Simulation summary

[r2SCAN + spin-orbit coupling] Sr2Cu2ZrS5 (space group C2/m): SOC-induced valence-band spin splitting = 0.00 meV, valence-band linear Rashba/Dresselhaus spin-splitting coefficient = 0.00 eV Å, spin splitting ΔCB = 0.00 meV, spin-splitting parameter α of the conduction band = 0.00 eV Å